## ZnAgY2As2O2 (space group #115)
r2SCAN results
reflectance (450 nm): 26 %
reflectance (550 nm): 19 %
reflectance (633 nm): 12 %
reflectance (650 nm): 12 %